{"formula": "RbHfSe2F", "sg": "P21/m", "xc": "r2SCAN+rVV10", "volume per atom [Å³/atom]": 26}
{"formula": "V₅RbSe₈", "sg": "C2/m, no. 12", "xc": "r2SCAN meta-GGA", "net magnetic moment μ [μB per atom]": 0.7}